First-principles data

LaYBiTe in R3m | PET-MAD-S 1.6 (machine-learned potential) | ΔEf: -1.49 eV/atom